Computed values

[BLYP] Zn2ZrO4 [Imma]: ΔHf = -2.36 eV per atom
[rev-vdW-DF2] HfZrCoNi [Amm2]: ΔHf = -0.48 eV per atom
[r2SCAN meta-GGA] CdPb2SeTe2 [I-4m2]: ΔHf = -0.40 eV per atom
[r2SCAN meta-GGA] Rb2NaInI2Cl2 [P2/m]: ΔHf = -1.61 eV per atom
[MACE-MPA-0 (machine-learned potential)] Ta2Sn [I4/mmm]: ΔHf = 0.00 eV per atom
[r2SCAN meta-GGA] In2GaBP4 [Pmm2]: ΔHf = -0.21 eV per atom
[r2SCAN+SOC] Ba3Zn2Sb4 [C2/m]: ΔHf = -0.93 eV per atom
[vdW-DF3-opt1] calcium chloride iodide [C2/m]: ΔHf = -2.32 eV per atom
[HSE06 hybrid DFT] Mg6CuAl [Amm2]: ΔHf = 0.03 eV per atom
[SCAN] HfPt2O6 [P-31m]: ΔHf = -1.75 eV per atom
[DFT-LDA] Ca2Cu3Si [R-3m]: ΔHf = -0.26 eV per atom
[r2SCAN meta-GGA] InGa3BSb5 [R3m]: ΔHf = 0.01 eV per atom
[PET-OMat-S (machine-learned potential)] PbZnS2 [R-3m]: ΔHf = -0.47 eV per atom
[GGA-PBEsol] ZrSnO4 [I41/a]: ΔHf = -2.56 eV per atom
[r2SCAN+D3(BJ)-ATM] Mg2Pd3Sn [P-3m1]: ΔHf = -0.71 eV per atom
[r2SCAN meta-GGA] CsTl2I3 [P-3m1]: ΔHf = -1.21 eV per atom
[MS2] K3ClBr2 [P-3m1] (remark: doubtful: it includes the strain energy of another functional's geometry): ΔHf = -1.98 eV per atom
[HSE06 hybrid DFT] Sr3CaPb2Sn2O12 [P1]: ΔHf = -1.98 eV per atom
[SG4] PtZnSi [F-43m]: ΔHf = -0.43 eV per atom
[DFT-LDA] Ag2ZnSiS2Se2 [C2] (remark: doubtful: it includes the strain energy of another functional's geometry): ΔHf = -0.39 eV per atom
[HSE06 hybrid DFT] CaPdSiN [P4/nmm]: ΔHf = -1.01 eV per atom
[mBEEF] ThCr2Si2-type BaZn2As2 (remark: doubtful: it includes the strain energy of another functional's geometry): ΔHf = -0.74 eV per atom
[HSE06 hybrid DFT] Ti7Ir [Pm-3] (remark: doubtful: it includes the strain energy of another functional's geometry): ΔHf = -0.14 eV per atom
[HSE06 hybrid DFT] Rh2PdSb [I4/mmm] (remark: doubtful: it includes the strain energy of another functional's geometry): ΔHf = -0.46 eV per atom